At the r²SCAN level, orthorhombic Ni4Pd (space group Immm) shows an average QTAIM atomic volume of Ni of 10.7 Å3 and an average QTAIM atomic volume of Pd of 14.6 Å3.

According to r2SCAN+rVV10, C23H24Cl2CoN5O2P (space group P1) has an average QTAIM atomic volume of Cl of 33.2 Å3.

At the r²SCAN level, tetragonal As4CdMgSi2 (space group I-4) shows an average QTAIM atomic volume of Mg of 7.2 Å3, an average QTAIM atomic volume of Cd of 22.7 Å3, an average QTAIM atomic volume of Si of 13.5 Å3 and an average QTAIM atomic volume of As of 33.1 Å3.

At the r²SCAN level, triclinic AgCrS4Ti (space group P1) shows an average QTAIM atomic volume of Ag of 21.8 Å3, an average QTAIM atomic volume of Cr of 9.5 Å3, an average QTAIM atomic volume of Ti of 8.8 Å3 and an average QTAIM atomic volume of S of 24.7 Å3.

According to r2SCAN+U, Ce2NCl3 (space group Ibam) has an average QTAIM atomic volume of Ce of 20.4 Å3, an average QTAIM atomic volume of N of 14.9 Å3 and an average QTAIM atomic volume of Cl of 29.6 Å3.

According to r²SCAN, tetragonal CoRhSi (space group P4/nmm) has an average QTAIM atomic volume of Co of 10.4 Å3, an average QTAIM atomic volume of Rh of 16.0 Å3 and an average QTAIM atomic volume of Si of 10.4 Å3.

According to r2SCAN+rVV10, monoclinic C8H7ClO2Ru (space group P21/c) has an average QTAIM atomic volume of Ru of 15.6 Å3, an average QTAIM atomic volume of H of 6.4 Å3, an average QTAIM atomic volume of C of 10.6 Å3, an average QTAIM atomic volume of O of 19.7 Å3 and an average QTAIM atomic volume of Cl of 30.5 Å3.

According to r²SCAN, hexagonal CuSe7SiTb3 (space group P63) has an average QTAIM atomic volume of Tb of 17.0 Å3, an average QTAIM atomic volume of Cu of 14.1 Å3, an average QTAIM atomic volume of Si of 7.8 Å3 and an average QTAIM atomic volume of Se of 29.3 Å3.

At the r²SCAN level, NiCu (space group P4/nmm) shows an average QTAIM atomic volume of Ni of 10.8 Å3 and an average QTAIM atomic volume of Cu of 11.1 Å3.

According to r2SCAN+rVV10, orthorhombic Br3IMgRb2 (space group Immm) has an average QTAIM atomic volume of Rb of 30.5 Å3, an average QTAIM atomic volume of Mg of 6.0 Å3, an average QTAIM atomic volume of I of 45.4 Å3 and an average QTAIM atomic volume of Br of 44.0 Å3.

According to r²SCAN, tetragonal AuCIrY2 (space group P4/mmm) has an average QTAIM atomic volume of Y of 14.8 Å3, an average QTAIM atomic volume of Ir of 24.2 Å3, an average QTAIM atomic volume of Au of 30.5 Å3 and an average QTAIM atomic volume of C of 11.8 Å3.

At the r²SCAN level, trigonal Nb3TaV8 (space group P3m1) shows an average QTAIM atomic volume of Ta of 18.5 Å3, an average QTAIM atomic volume of Nb of 17.0 Å3 and an average QTAIM atomic volume of V of 13.9 Å3.